First-principles data

According to DFT (r2SCAN), Ni3Co3Mn4Si2 (space group P-6m2) has a bulk modulus of 162 GPa. According to HSE06 with spin-orbit coupling where it matters, over all directions, La2Ba2O5 (space group Pnma) has an electron effective mass of 0.54 m₀. At the DFT (r2SCAN) level, ZrPt (space group Cmcm) shows a root-mean-square Fermi speed ⟨v_F²⟩^(1/2) of 5.38 10⁵ m/s, an a-axis plasma energy ħω_p of 4.66 eV, a plasma frequency along the b axis of 3.35 eV and a ħω_p,c of 3.54 eV. According to DFT (r2SCAN), Nb2Sr4O9 (10-14) (space group P-3c1) has a surface energy γ of 0.8 J/m2. According to DFT (r2SCAN), Zr4CuGa (space group I422) has an electrical resistivity of a square nanowire 8 nm wide at 300 K (r2SCAN, with any SOC correction) of 90.1 μΩ·cm, an electron transport relaxation time τ_tr at 300 K (Drude model, r2SCAN, incl. any SOC correction) of 8.2 fs, a phonon-limited electrical resistivity at 77 K from the Ziman formula of 16.66 μΩ·cm, a r2SCAN plasma energy including any spin-orbit correction of 2.48 eV, a phonon-limited TCR at 300 K (r2SCAN, including any SOC correction) of 0.355 % per K and a resistivity anisotropy ρ_max/ρ_min (r2SCAN, with any spin-orbit correction) of 1.54. According to DFT (r2SCAN), Al3CuCo (10-11) (space group P3m1) (spin-paired calculation) has a surface energy γ of 1.8 J/m2. At the Boltzmann equation in r2SCAN+rVV10, with Mg's mass set to 200.6 level, Sn2HgMgP4 (space group I-4) (temperature: 300, mass of: Mg, mass: 200.6) shows an orientation-averaged phonon thermal conductivity at 300 K from the Boltzmann transport equation using r²SCAN and a modified mass for one element of 4.84 W/(m·K), a largest eigenvalue of κ_lat (r2SCAN, phonon BTE, T = 300 K, one element's mass altered) of 4.88 W/(m·K), a minimum over directions of the lattice thermal conductivity κ_l at 300 K from r2SCAN Boltzmann transport with mass substitution on one element of 4.76 W/(m·K), a r2SCAN-BTE phonon thermal conductivity anisotropy factor (highest/lowest direction) at 300 K after changing the atomic mass of one element of 1.02, a κ_lat (avg., isotopically pure, 300 K, r2SCAN-BTE, mass of one element modified) of 5.03 W/(m·K) and a mean fractional linewidth ⟨Γ/ω⟩ at T = 300 K from the phonon BTE (r2SCAN, one element assigned a different mass) of 0.77 %. According to DFT (r2SCAN), InAlSb2 (space group P-4m2) (temperature: 600, carriers: electrons, doping: 19) has a POP share of the total electron scattering rate at 600 K (pure crystal) of 75 %, a polar optical phonon scattering rate of electrons in the pure crystal at 600 K of 18.8 per ps, an electrical conductivity at an electron concentration of 10¹⁹ cm⁻³ and 600 K (AMSET) of 376 S/cm, a conduction-band deformation potential of 7.0 eV and an ion-clamped dielectric constant passed to AMSET of 12.0. At the r2SCAN+U, with HSE06's ε∞ level, Ni4SrO8 (space group R-3m) shows a maximum phonon frequency ω_max at Γ (with NAC) of 673 1/cm. According to r2SCAN+U, Mn4Sr7O13 (space group P21/c) has a volumetric mass density of 5.11 g/cm^3 and a formation energy with respect to competing phases of 25 meV atom⁻¹. According to r2SCAN, from the Fermi surface, Cr2SiB2 (space group Cmmm) has a mean plasma frequency of 3.06 eV. At the Boltzmann equation in the hybrid HSE06 level, SnPb4Te5 (space group R-3m) (temperature: 300) shows a mode-averaged relative phonon linewidth ⟨Γ/ω⟩ (HSE06 + BTE, 300 K) of 11.30 %.